Computed values

Formula & Symmetry & System & Theory & Remark & Result \\
\hline
In3Ga4AlN8 & R3m & Pb substituting for In (site 2 of 3), 1 in 9 & TM & doubtful & net spin magnetic moment per cell 0.118 Bohr magnetons; maximum local spin moment 0.025 Bohr magnetons \\
Bi$_2$Sb$_2$Ga$_2$Te$_9$ & - & $\mathrm{Ge_{Sb}}$ defect in a sheet, 1 in 4 & hybrid DFT (HSE06) & - & work function Φ 5.00 eV \\
Y$_3$Co$_2$Ni & P4/mmm & (110) surface, 7.0 Å film & HSE12s & - & theoretical band gap E$_g$ 0.00 eV \\
KAgF3 & Pm-3m & - & WC & - & density of electronic states g(E) within roughly 0.4 eV on either side of the Fermi level 0.266 states/eV per atom \\
BaIrPdO6 & P312 & (11-20) surface, 7.8 Å film & HSE12s & - & net magnetic moment μ 0.04 μ_B/atom \\
Ti$_2$TaSi$_6$ & C222 & - & PET-OMAD-S (machine-learned potential) & - & compression modulus 151 GPa \\
In$_5$NAs$_3$Sb & R3m & - & PET-OMAD-S (machine-learned potential) & - & compression modulus 55 GPa \\
Fe$_4$Co$_4$PtNi & Amm2 & (010) surface, 7.2 Å film & hybrid DFT (HSE06) & doubtful: it includes the strain energy of another functional's geometry & surface energy σ 1.86 J/m2 \\